First-principles data

At the r²SCAN+rVV10 level, the reaction AsH3(g) → AsH2* + H* (dissociative adsorption; AsH2 goes to the In atom and H to the P atom) at two bonded surface atoms (bare In and bare P) on clean InP(110) surface (1.47 nm² cell) shows a TS bond length of the new As-In bond of 2.69 angstrom, a TS bond length of the new H-P bond of 1.72 angstrom, a TS bond length of the scissile As-H bond of 1.83 angstrom and a lower limit for the imaginary reaction-coordinate frequency of the activated complex of 845 cm-1.
According to optB86b-vdW on r²SCAN geometries, Sn migration by the vacancy mechanism in RuAl (Pm-3m) (on Al's site, paired with a vacancy of Al) (remark: not checked against measurements; a structure wasn't relaxed in its final electronic state; the vacancy wasn't relaxed in its final electronic state) has a binding energy of the solute–vacancy pair (positive values mean binding) of 0.33 eV.
According to r2SCAN, a Zn atom (bonded to 5 O; 3.42 Å from the defect) at an O vacancy (charge 0; the missing O was bonded to 2 In and 2 Zn; nearest metals Zn at 2.1 Å, In at 2.3 Å, Zn at 2.3 Å, In at 2.5 Å and Zn at 2.9 Å) in In-Ga-Zn oxide (amorphous, 5:1:6 metal atomic ratio) (remark: such values missed their lab check; a learned potential made the glass; it may ionize in a larger cell) has a C_Q(⁶⁷Zn) of -18.0 MHz and an EFG asymmetry parameter η of 0.27.
At the r²SCAN+rVV10 level, a Zn atom (bonded to 2 C, and to O of the surface) of intact adsorbed ZnEt2 on bare MgO(100) (coverage 0.71 per nm²) shows a Zn–C bond length of 1.98 angstrom, a Zn–O bond length to the surface of 2.12 angstrom and a vertical offset Δz from the highest non-H atom of the pre-adsorption surface of 2.2 angstrom.
According to HSE06-D3(BJ)//r²SCAN+rVV10, the reaction Mo(MeCp)(CO)2(NO) → Mo(MeCp)(CO)(NO)* + CO (Mo(MeCp)(CO)2(NO) = dicarbonyl(methylcyclopentadienyl)(nitrosyl)molybdenum) at a full inhibitor layer of (dimethylamino)trimethylsilane (bound by SiMe3(NMe2) + H* → SiC3H9* + C2H7N; 2.7 per nm²), less one molecule per cell, on OH-terminated amorphous Al2O3 (7.2 OH nm⁻²) (1.11 nm² cell) (remark: not checked against measurements; from a constrained structure, not a true saddle; one patch of a glass that a learned potential made; the slab has a lower form; the true top may be higher) has an ETS relative to the separated reactants of -0.07 eV, a barrier height measured from the adsorbed state of 0.86 eV and a ΔE‡ shift of the TS level by the inhibitor (inhibited − uninhibited, best site on each) of -0.19 eV.
At the transition-state theory on rev-vdW-DF2//r²SCAN+rVV10 level, bis(cyclopentadienyl)ruthenium adsorbed on OH-terminated amorphous SiO2 (4.1 OH nm⁻²) (1.45 nm² cell) (remark: not checked against measurements; one patch of a glass that a learned potential made; the slab has a lower form) shows an Arrhenius activation energy Ea,des for desorption of the intact molecule, T = 250 °C of 0.80 eV, a log10 of the first-order rate constant for molecular desorption in s⁻¹ at 150 °C of 7.1, a log10 of the first-order rate constant for molecular desorption in s⁻¹ at 250 °C of 8.9, a log10 of the first-order rate constant for molecular desorption in s⁻¹ at 350 °C of 10.1 and a log10 of the first-order rate constant for molecular desorption in s⁻¹ at 450 °C of 11.0.
At the optB88-vdW//rev-vdW-DF2 level, cyclo[C(CH2CH2)CH(O)CHCHCHCH] adsorbed on Ru(10-15) (remark: the same calculation in rev-vdW-DF2 missed its lab check) shows a ΔEf (vs. CH4(g), H2O(g), H2(g)) of 5.77 eV.
According to scalar-relativistic r²SCAN, the isolated neutral N–Ne diatomic system (lowest electronic state found) has an energy spacing of the two most stable electronic configurations identified at an interatomic distance of 0.7 Å of 0.09 eV, an energy spacing of the two most stable electronic configurations identified at an interatomic distance of 1.4 Å of 0.96 eV and an energy spacing of the two most stable electronic configurations identified at an interatomic distance of 1.5 Å of 0.16 eV.